{"compound": "SnEuSeTe", "space_group": "R3̄m", "method": "DFT-PBEsol", "remark": "without LO-TO splitting", "highest phonon wavenumber at q = 0 (without LO–TO splitting) [1/cm]": 144}
{"compound": "ScCsTe₂", "space_group": "P6₃/mmc", "method": "HSEsol", "lowest q = 0 optical phonon frequency ν_opt (minus sign if imaginary) [1/cm]": 32.35}
{"compound": "Si₂MoVN₄", "space_group": "P3m1", "method": "DFT (LDA)", "electronic density of states near the Fermi level (within about 0.2 eV) [states/eV per atom]": 0.295}
{"compound": "HgCdSr₄As₄", "space_group": "Cm", "system": "under biaxial strain of +1% in the (001) plane", "method": "DFT-r2SCAN", "remark": "without LO-TO splitting", "highest phonon wavenumber at q = 0 (without LO–TO splitting) [1/cm]": 172}
{"compound": "Ni₃B", "space_group": "R3̄c", "method": "PBEsol+DMFT", "largest screened d-shell local moment in the paramagnetic phase [μB]": 0.061, "largest unscreened (instantaneous) d-shell local moment [μB]": 1.027, "quasiparticle mass renormalization": 1.417}
{"compound": "WCs₂O₂S₂", "space_group": "C2/c", "method": "DFT-r2SCAN", "atomic volume [Å³/atom]": 29.3}
{"compound": "AlTe", "space_group": "F4̄3m", "method": "DFT (LDA)", "electronic density of states near the Fermi level (within about 0.2 eV) [states/eV per atom]": 1.103, "mean Fermi speed [10⁵ m/s]": 4.818, "ΔE relative to R3m [meV/atom]": 458.5}
{"compound": "RhScLi₂O₄", "space_group": "P2/m", "method": "PBEsol+DMFT", "largest screened d-shell local moment in the paramagnetic phase [μB]": 0.035, "largest unscreened (instantaneous) d-shell local moment [μB]": 1.052}
{"compound": "InAl2S3", "space_group": "C2/m", "method": "DFT (LDA)", "directionally averaged hole effective mass (harmonic mean) [mₑ]": 1.324}
{"compound": "HgF", "space_group": "I4/mmm", "method": "r²SCAN+D3(BJ)", "remark": "doubtful: two programs disagree under rVV10", "calculated band gap Eg [eV]": 1.70}
{"compound": "As₂S₃", "space_group": "Pnma", "experimental value": "As2S3 (α, orpiment, P21/c): formation enthalpy = -85.8 kJ/mol (298.15 K)", "method": "optB88-vdW", "enthalpy of formation [eV/atom]": -0.25}
{"compound": "BaO", "space_group": "P6₃/mmc", "experimental value": "BaO (cubic, Fm-3m): density = 5.992 g/cm³ (single crystal, 298 K)", "method": "DFT-r2SCAN", "ρ [g/cm^3]": 5.118, "nearest-neighbor distance averaged over all atoms [Å]": 2.620, "length of lattice vector a [Å]": 4.539, "average distance from the Ba site to its 4 nearest neighbors [Å]": 2.662}